DFT-r2SCAN gives 2H-CuInO2 an avg. Bader charge (Cu) of 0.57 e, an avg. Bader charge (In) of 1.96 e and an avg. Bader charge (O) of -1.27 e.